Within hybrid DFT (HSE06), BaCaMgP<sub>2</sub> [Cmc2<sub>1</sub>, orthorhombic] is found to have a calculated least direct gap of 1.63 eV and a calculated band gap with spin-orbit coupling of 1.42 eV.